compound	symmetry	functional	total magnetic moment per atom [μB/atom]
Zr5Se8	Cm	r²SCAN+rVV10	0.00